formula, system, functional, remark, result
Si2Cl6 on the Ti-ended clean TiN(111) slab, molecularly adsorbed at 1.08 per nm², r2SCAN+rVV10, "the slab's magnetism is unchecked; the slab's magnetism is probably much exaggerated; at best metastable, as a reacted form is lower in r2SCAN+rVV10", shortest bond length between an Cl atom of the adsorbate and an Ti atom of the surface 2.63 Å; maximum adsorption-induced Si–Cl bond length change 0.041 Å; largest Δd(Si-Si) on adsorption 0.009 Å
SnCl4 adsorbed on bare C54-TiSi2(001), "coverage 0.64 per nm², intact", r2SCAN+rVV10, "partly dissociated, with a bond stretched by over 18%; the thin slab distorts; the surface is metastable, as it has a lower form; at best metastable, as a reacted form is lower in r2SCAN+rVV10", shortest bond length between an Cl atom of the adsorbate and an Ti atom of the surface 2.37 Å; maximum adsorption-induced Sn–Cl bond length change 0.583 Å
"WCl5 adsorbed on hydroxylated anatase TiO2(001), with 4.7 terminal OH per nm²", "coverage 0.78 per nm², intact", r2SCAN+rVV10, the real surface's reconstruction is left out; a bond of the surface opens, shortest bond length between an Cl atom of the adsorbate and an Ti atom of the surface 2.41 Å; shortest bond length between an W atom of the adsorbate and an O atom of the surface 1.82 Å; smallest H-acceptor separation among surface-donated O-H···Cl hydrogen bonds 2.43 Å; maximum adsorption-induced W–Cl bond length change 0.373 Å
SiCl4 adsorbed on Si-terminated TiSi(210) (axes b < c < a), -, rev-vdW-DF2, -, closest Cl(ads)–Ti(surf) contact 2.72 Å; longest chlorine-silicon bond length in the adsorbate 2.09 Å